{"formula": "gaseous [GaBr3]2", "case": "name: gallium tribromide dimer", "xc": "ωB97M-V//ωB97X-D3(BJ)", "remark": "not checked against measurements", "adiabatic ionization energy (AIE) [eV]": 9.56, "vertical electron affinity [eV]": 0.92, "adiabatic electron affinity (rearranged anion) [eV]": 2.42, "E(neutral) − E(anion) at the rearranged anion geometry [eV]": 4.76}